{"formula": "Ca₂Mg₃Pd₂", "sg": "C2/m, monoclinic", "case": "+2% biaxial strain in the (001) plane", "xc": "vdW-DF-C09", "average DOS within approximately ±0.2 eV of the Fermi level [states/eV per atom]": 0.511}
{"formula": "Cd2Mg2SSe3", "sg": "P3m1", "xc": "HSE06", "theoretical bandgap energy [eV]": 2.28}
{"formula": "LiInS₂", "sg": "P-3m1, trigonal", "xc": "WC", "effective mass of electrons [mₑ]": 0.39}
{"formula": "MgZnHg2O4", "sg": "P-1", "xc": "HLE17", "theoretical bandgap energy [eV]": 1.81}
{"formula": "BaSrCu₃O₅", "sg": "Amm2, orthorhombic", "case": "-1% biaxial strain in the (001) plane", "xc": "PBEsol", "minimum optical phonon frequency ω_min at the Γ point (imaginary modes negative) [cm^-1]": 53.39}
{"formula": "Zr₃S₂Se₄", "sg": "P-3m1, trigonal", "case": "+2% biaxial strain in the (0001) plane", "xc": "r²SCAN+D3(BJ)", "lattice constant a [angstrom]": 3.824, "cell length c [angstrom]": 18.02, "mass per unit volume [g/cm³]": 4.759, "average nearest-neighbor distance [angstrom]": 2.663, "minimum distance from S to its nearest neighbors [angstrom]": 2.597, "maximum first-shell bond length around sulfur [angstrom]": 2.597}
{"formula": "Li₂Be₂PAs", "sg": "P-6m2, hexagonal", "xc": "rSCAN", "volume [Å^3/atom]": 15.0}
{"formula": "Ta₄W₅", "sg": "P-3m1, trigonal", "xc": "PBEsol", "remark": "without LO-TO splitting", "maximum zone-center phonon frequency (no LO-TO splitting) [cm^-1]": 200}
{"formula": "Ga₄Al₂P₃As₃", "sg": "P-4m2, tetragonal", "case": "+3% uniaxial strain along [100]", "xc": "PBEsol", "strain energy [meV atom⁻¹]": 6.914, "uniaxial normal stress (compression negative) [GPa]": 3.396}
{"formula": "Cs2MgI2Cl2", "sg": "I4/mmm", "case": "-2.25% uniaxial strain along [100]", "xc": "LDA", "theoretical direct gap Eg,dir [eV]": 3.340}
{"formula": "SrPt₂Au₃", "sg": "P6/mmm, hexagonal", "xc": "SevenNet-l3i5 (machine-learned potential)", "formation energy per atom [eV/atom]": -0.40}
{"formula": "PtAgCu₂", "sg": "Cmmm, orthorhombic", "xc": "OFR2", "theoretical bandgap energy [eV]": 0.00}
{"formula": "SrMgAl4", "sg": "P6/mmm", "case": "+2% uniaxial strain along [11-20], other dimensions held", "xc": "PBEsol", "remark": "doubtful: the k-mesh, or the interpolation on it, may be too coarse", "strain energy [meV atom⁻¹]": 2.130, "uniaxial normal stress (compression negative) [GPa]": 1.713}
{"formula": "Ca₂HgGe", "sg": "Fm-3m, cubic", "xc": "HISS+SOC", "theoretical direct gap Eg,dir [eV]": 0.372}
{"formula": "MgCd4S5", "sg": "R3m", "xc": "PBEsol", "minimum optical phonon frequency ω_min at the Γ point (imaginary modes negative) [cm^-1]": 29.43}
{"formula": "AlPdAu₆", "sg": "I4/mmm, tetragonal", "xc": "PET-OMat-S (machine-learned potential)", "formation energy per atom [eV/atom]": -0.22}